{"compound": "Sc4TeSe3Cl4", "space_group": "Fmm2", "method": "SG4", "remark": "doubtful: it includes the strain energy of another functional's geometry", "mixing energy relative to ScSeCl and ScTeCl in the Pmmn structure [meV/atom]": 9.597}